PET-OMat-S (machine-learned potential) predicts that LaAgGa2Al (I-4m2) has a lowest zone-center optical phonon frequency (negative if imaginary) of 58.37 cm⁻¹.

MACE-MPA-0 (machine-learned potential) gives Mo3Si5C8 (P3m1) a lowest zone-center optical phonon frequency (negative if imaginary) of 54.20 cm⁻¹.

LDA gives gamma-AlTi (P4/mmm) (+0.75% uniaxial strain along [110]) a lowest zone-center optical phonon frequency (negative if imaginary) of 270.1 cm⁻¹.

MACE-MPA-0 (machine-learned potential) gives Al15Hf5La3O37 (Cc) a lowest zone-center optical phonon frequency (negative if imaginary) of 53.46 cm⁻¹.

PBEsol gives As2CdPb (I-42d) a lowest zone-center optical phonon frequency (negative if imaginary) of 34.46 cm⁻¹.

PBEsol gives AgFe2In3 (P4/mmm) a lowest zone-center optical phonon frequency (negative if imaginary) of 55.28 cm⁻¹.

PBEsol gives AsGa6N4P (P3m1) a lowest zone-center optical phonon frequency (negative if imaginary) of 43.85 cm⁻¹.

SevenNet-l3i5 (machine-learned potential) gives SbScSr (I4/mmm) a lowest zone-center optical phonon frequency (negative if imaginary) of 62.27 cm⁻¹.

SevenNet-0 (machine-learned potential) gives Cu4NiRh5 (P3m1) a lowest zone-center optical phonon frequency (negative if imaginary) of 31.65 cm⁻¹.

r²SCAN gives FeMgSc2 (P4/mmm) (+2% biaxial strain in the (001) plane) a lowest zone-center optical phonon frequency (negative if imaginary) of 136.6 cm⁻¹.

MACE-MPA-0 (machine-learned potential) gives CuLu2O4 (I4/mmm) a lowest zone-center optical phonon frequency (negative if imaginary) of 41.83 cm⁻¹.

PBEsol predicts that AlNbZn2 (P4/mmm) has a lowest zone-center optical phonon frequency (negative if imaginary) of 156.5 cm⁻¹.

WC predicts that GaHg2LiSe4 (I-4) has a lowest zone-center optical phonon frequency (negative if imaginary) of 26.32 cm⁻¹.

EAM (force field) gives AgCo7Ta4 (R-3m) a lowest zone-center optical phonon frequency (negative if imaginary) of 19.98 cm⁻¹.

PET-OMAD-S (machine-learned potential) gives La2Cu3AlSn4 (P-4m2) a lowest zone-center optical phonon frequency (negative if imaginary) of -51.02 cm⁻¹.

N12 gives ZnInPTe (R3m) a lowest zone-center optical phonon frequency (negative if imaginary) of 46.30 cm⁻¹.

SevenNet-l3i5 (machine-learned potential) gives GeNTi2 (P6_3/mmc) a lowest zone-center optical phonon frequency (negative if imaginary) of 75.65 cm⁻¹.

PET-OMat-S (machine-learned potential) gives AsCoFe (F-43m) a lowest zone-center optical phonon frequency (negative if imaginary) of 216.0 cm⁻¹.

EAM (force field) gives Al2CoCu2 (I4/mmm) a lowest zone-center optical phonon frequency (negative if imaginary) of 113.5 cm⁻¹.

PBEsol predicts that BaCd2P2 (P-3m1) (-3% biaxial strain in the (11-20) plane) has a lowest zone-center optical phonon frequency (negative if imaginary) of 70.95 cm⁻¹.

PBEsol gives CoIrScSi (F-43m) a lowest zone-center optical phonon frequency (negative if imaginary) of 174.5 cm⁻¹.

SevenNet-0 (machine-learned potential) predicts that Al2B2Mn2Ni (Cmmm) (remark: doubtful: it relaxed to a cell whose proportions differ from the given one's by over 8%) has a lowest zone-center optical phonon frequency (negative if imaginary) of 42.84 cm⁻¹.

MACE-MPA-0 (machine-learned potential) predicts that InLiPtZr (P4/nmm) has a lowest zone-center optical phonon frequency (negative if imaginary) of 33.29 cm⁻¹.

HSE06 gives Ga2NSc6 (Fm-3m) a lowest zone-center optical phonon frequency (negative if imaginary) of 84.61 cm⁻¹.

MACE-MPA-0 (machine-learned potential) predicts that Ba2Lu2O5 (Ima2) has a lowest zone-center optical phonon frequency (negative if imaginary) of 66.10 cm⁻¹.

SevenNet-0 (machine-learned potential) predicts that Ca3SeTe2 (P-3m1) has a lowest zone-center optical phonon frequency (negative if imaginary) of 60.34 cm⁻¹.

MACE-MPA-0 (machine-learned potential) gives Fe2V3W (P4/mmm) a lowest zone-center optical phonon frequency (negative if imaginary) of 104.3 cm⁻¹.

r2SCAN+D3(BJ) predicts that C4H21NO6 (P21/m) (at 0.5 GPa) has a lowest zone-center optical phonon frequency (negative if imaginary) of 46.62 cm⁻¹.

PET-OMat-S (machine-learned potential) predicts that Al2MoTi3 (P4/mmm) has a lowest zone-center optical phonon frequency (negative if imaginary) of 127.6 cm⁻¹.

SevenNet-0 (machine-learned potential) predicts that WVSi4C6 (P3m1) has a lowest zone-center optical phonon frequency (negative if imaginary) of 62.39 cm⁻¹.

PET-OMAD-S (machine-learned potential) gives BaIn4P2 (C2/m) a lowest zone-center optical phonon frequency (negative if imaginary) of 41.33 cm⁻¹.

PBEsol+D3(BJ) predicts that CH6BF4N3 (R3m) has a lowest zone-center optical phonon frequency (negative if imaginary) of 86.17 cm⁻¹.